First-principles data

* clean, OH-free siloxane surface of α-quartz SiO2(0001), reaction WF6 → WF5* + F* (dissociative adsorption), slab area 1.44 nm² per cell: transition-state theory on r2SCAN+rVV10 (remark: this method missed its lab check on barriers; may be largely strain) log10 surface reaction rate constant (s⁻¹, from the adsorbed state, 300 °C) -10.8, log10 surface reaction rate constant (s⁻¹, from the adsorbed state, 400 °C) -7.5